DFT results

Sn₂GeSiO₈ in P2/m
functional: MACE-MPA-0 (machine-learned potential)
remark: doubtful: the cell and its end members may not have kept one structure
ΔE_mix vs. P2/m Ge₃SiO₈ and P2/m Sn₃SiO₈: 26.83 meV atom⁻¹

HgSr, (110) thin film, thickness ≈ 8 Å, Lu substituted for the outermost Sr
functional: PBE
average nearest-neighbour interatomic distance: 3.245 angstrom
thickness d from the bottommost to the topmost atom: 5.425 angstrom
separation between a replacement atom and the closest atom in the rest of the thin film: 3.119 angstrom

rock salt titanium nitride in Fm3̄m
functional: PBEsol
length of lattice vector a: 4.205 angstrom
experiment: a = 4.239 Å (293 K)

Bi4Sb2Se3Te6 in Cm, sheet, 2 layers
functional: PBE+D3(BJ)
remark: doubtful
IP: 4.88 eV